When Mg$_2$PbCl$_6$ (magnesium lead chloride) (P$\bar{3}$1m) is calculated with HSE06+BSE, the binding energy of the lowest zero-momentum exciton is 0.799 eV, the E$_{opt}$ (first bright exciton) is 4.463 eV and the index of refraction n at a wavelength of 589 nm accounting for electron-hole attraction is 2.076.